First-principles data

With HSE06, we obtain for Hg_In (11-fold site) in Pt2In3 [P-3m1, No. 164] (1 out of 18) a substitution energy of 0.75 eV.

Calculations on Cl_S (next to 3 Sn) in ZrSn3S4Se4 [C2/m, No. 12] (1 out of 8) with LDA (remark: doubtful: it includes the strain energy of another functional's geometry) yield a substitution energy of -0.98 eV.

With r2SCAN, we obtain for Se_N (site 2 of 3) in SrZnC2N4 [P21/m, No. 11] (1 out of 16) (remark: doubtful: the cell isn't fully relaxed) a substitution energy of 2.55 eV.

With r2SCAN+rVV10, we obtain for Pt_Fe (15-fold site) in Fe5Si3 [P63/mcm, No. 193] (1 out of 20) a substitution energy of -0.86 eV.

With r2SCAN+D3(BJ)+SOC, we obtain for Ga_Zn in MgLaZnIn [F-43m, No. 216] (1 out of 8) (remark: doubtful: the k-mesh, or the interpolation on it, may be too coarse) a substitution energy of -0.20 eV.

With rVV10, we obtain for Si_Te (next to 6 Sb) in GST-124 (GeSb2Te4) [R3m, No. 160] (1 out of 28) a substitution energy of 1.58 eV.

Calculations on Au substituting for Ge in GeBi2Te4 [R-3m] (1 in 4) with PET-OMat-S (machine-learned potential) (remark: doubtful: it includes the strain energy of another functional's geometry) yield a substitution energy of 0.55 eV.

Calculations on S_O (site 1 of 2) in Sc2CoSnO6 [R3, No. 146] (1 out of 24) with PBEsol yield a substitution energy of 3.57 eV.

With PBEsol, we obtain for Ru substituting for Ir in IrCoNi2Al4 [R-3m] (1 in 4) a substitution energy of 0.40 eV.

Calculations on S_O in Ca4OCl6 [P63mc, No. 186] (1 out of 4) with r2SCAN+D3(BJ) yield a substitution energy of 3.25 eV.

Calculations on Pb_Hf (8-fold site) in Hf5Ge3 [P63/mcm, No. 193] (1 out of 20) with MS1 (remark: doubtful: it includes the strain energy of another functional's geometry) yield a substitution energy of 3.19 eV.

With PBEsol, we obtain for S_P (next to 6 Hf and 3 Os) in HfOsP [P31m, No. 157] (1 out of 9) a substitution energy of 1.08 eV.